{"compound": "Hf3MoTc2Ge3", "space_group": "Amm2, #38", "method": "DFT-PBEsol", "density [g/cm³]": 11.86, "states at Fermi level [per eV per atom]": 0.53}
{"compound": "NaLiHg2Bi2", "space_group": "P-3m1", "method": "DFT-r2SCAN", "density [g/cm³]": 8.54, "cohesive energy [eV/atom]": 1.57, "states at Fermi level [per eV per atom]": 0.163}
{"compound": "K2S5", "space_group": "P212121", "method": "r2SCAN+rVV10", "calculated Kane energy of the transition across the least direct gap [eV]": 0.09}
{"compound": "Pb5SiO4(PO4)2", "space_group": "P21/m, #11", "method": "r2SCAN+rVV10", "net moment [μB per atom]": 0.00}
{"compound": "tantalum monosulfide", "space_group": "P-6m2, #187", "method": "DFT-r2SCAN", "volume [Å³ per atom]": 15.3}
{"compound": "Cs2RbYF6", "space_group": "Fm-3m", "method": "DFT-HSE06", "net moment [μB per atom]": 0.00}
{"compound": "La5Ge3", "space_group": "P63/mcm, #193", "method": "r2SCAN+rVV10", "net moment [μB per atom]": 0.17}
{"compound": "Ni3In2Ge", "space_group": "P-6m2, #187", "method": "DFT-r2SCAN", "calculated band gap [eV]": 0.00}
{"compound": "NaBBr4", "space_group": "P21/m, #11", "method": "DFT-r2SCAN", "electronic permittivity": 2.83}
{"compound": "ScV3O9", "space_group": "R32", "method": "DFT-r2SCAN", "calculated band gap [eV]": 3.21}
{"compound": "potassium triselenide", "space_group": "Cmc21, #36", "method": "r2SCAN+rVV10", "remark": "without LO-TO splitting", "top optical phonon [cm⁻¹]": 250}
{"compound": "LiBaVO4", "space_group": "I-4, #82", "method": "DFT-r2SCAN", "net moment [μB per atom]": 0.00}
{"compound": "KNaAl2Se4", "space_group": "I422, #97", "method": "r2SCAN+rVV10", "energy of formation [eV per atom]": -1.25}
{"compound": "CaBeSi2", "space_group": "Cmcm, #63", "method": "r2SCAN+rVV10", "lowest optical vibration at Γ [cm⁻¹]": -113, "highest vibration at Γ, without the longitudinal shift [cm⁻¹]": 500}
{"compound": "LiLuC", "space_group": "F-43m, #216", "system": "start: r²SCAN", "method": "derived from G₀W₀@r2SCAN", "calculated mismatch between the G0W0 gap and 2.3 eV [eV]": 0.89}
{"compound": "Sc3C2Cl", "space_group": "P-3m1, #164", "method": "rev-vdW-DF2", "energy of formation [eV per atom]": -1.14}
{"compound": "K3TlPb4O6", "space_group": "R3, #146", "method": "DFT-r2SCAN", "net moment [μB per atom]": 0.00}
{"compound": "LuScAl2O6", "space_group": "Pmc21, #26", "method": "DFT-r2SCAN", "net moment [μB per atom]": 0.00}
{"compound": "KAu(IO3)4", "space_group": "C2, #5", "method": "DFT-r2SCAN", "static permittivity": 8.9}
{"compound": "ThCoB", "space_group": "P4/nmm, #129", "method": "DFT-r2SCAN", "remark": "the magnetic order is undecided", "net moment [μB per atom]": 0.09}
{"compound": "Zr3Ru", "space_group": "P4/mmm, #123", "method": "DFT-PBE", "calculated band gap [eV]": 0.00}
{"compound": "ordered Mg0.25Hg0.75", "space_group": "Imm2, #44", "method": "DFT-r2SCAN", "energy of formation [eV per atom]": -0.08}
{"compound": "Nowotny–Juza lithium zinc arsenide", "method": "HSE06, of the electrons alone, at long wavelengths", "birefringence": 0.000, "refractive index": 3.120}
{"compound": "LuScPtAu", "space_group": "F-43m, #216", "method": "DFT-r2SCAN", "volume [Å³ per atom]": 19.6}
{"compound": "lead sulfide", "space_group": "C2/m, #12", "method": "an optimally tuned hybrid (PBE-based)", "tuned share of exact exchange at short range [%]": 24.4, "spread of the Wannier function that it's tuned on [Å²]": 3.74}
{"compound": "Ag3TeI", "space_group": "Cc, #9", "method": "r2SCAN+rVV10", "energy of formation [eV per atom]": -0.12}
{"compound": "NaHoTiO4", "space_group": "P-421m, #113", "system": "temperature: 300", "method": "DFT-r2SCAN", "lattice thermal conductivity along c at 300 K by the Boltzmann equation in r2SCAN [W/(m K)]": 1.21}
{"compound": "Sc2TlC", "space_group": "P63/mmc, #194", "method": "DFT-r2SCAN", "net moment [μB per atom]": 0.00}
{"compound": "HgBe3Te4", "space_group": "I-42m, #121", "method": "PET-MAD, harmonic (on a structure that the potential relaxed and DFT didn't)", "lowest optical phonon at Γ (negative if imaginary) by a learned potential [cm⁻¹]": 54, "highest phonon at Γ without the LO shift by a learned potential [cm⁻¹]": 471, "lowest phonon among the waves that double the cell (negative if imaginary) by a learned potential [cm⁻¹]": 37, "most imaginary phonon (negative, or 0 if there is none) by a learned potential [cm⁻¹]": 0, "top of the phonon spectrum by a learned potential [cm⁻¹]": 474, "mean phonon frequency by a learned potential [cm⁻¹]": 215}
{"compound": "KCd(CO3)F", "space_group": "P-6m2, #187", "method": "DD-r2SCANH with spin-orbit coupling", "excess of the least direct gap over the band gap by DD-r2SCANH [eV]": 0.00}
{"compound": "hafnium silicon telluride", "space_group": "P4/nmm, #129", "method": "DFT-r2SCAN", "share of sunlight that a flat surface absorbs [%]": 58, "plasmonic quality −ε1/ε2 at 633 nm": 0.00, "reflectance at 633 nm [%]": 35}
{"compound": "LiIn3Bi", "space_group": "I4mm, #107", "method": "r2SCAN+rVV10", "width of the hyperbolic range of photon energy [eV]": 0.00, "chroma C*": 0.00, "lightness L*": 93, "redness a*": 0.00, "yellowness b*": 0.00, "least plasma energy over polarisations [eV]": 5.39}